Simulation summary

crystal, system, theory, remark, ¹⁷O quadrupolar coupling constant C_Q [MHz]
amorphous InGaZnO4, "O atom (bonded to 3 In; 3.11 Å from the defect) (the lower in coupling of 2 such) at an O vacancy holding one H (charge -1; as H on metal; the missing O was bonded to 1 In, 1 Ga and 1 Zn; nearest metals In at 1.5 Å, Ga at 1.6 Å, Ga at 2.6 Å, Ga at 3.5 Å and Ga at 3.6 Å)", LAK on r2SCAN geometries, "such values missed their lab check; a learned potential made the glass; the structure isn't a minimum in HSE06; metals trap two of the electrons, and in HSE06 such forms are almost never as stable as charge +1", 4.39